AlGe₂TaO₆ (Fm-3m, no. 225) (at p = 7.5 GPa) was studied in PBEsol, where its a-axis lattice constant equals 7.565 Å, its crystallographic density Dx equals 6.892 g/cc, its mean NN distance equals 2.016 Å, its shortest Al nearest-neighbour distance equals 1.838 Å, its longest Al bond length in the first coordination shell equals 1.838 Å and its volumetric change equals -3.448 %.

Within GW (G0W0@LDA), rhombohedral CsGeCl3 (R3m) (+1.5% uniaxial strain along [1-100], other dimensions held) is found to have a calculated minimum direct energy gap of 3.837 eV.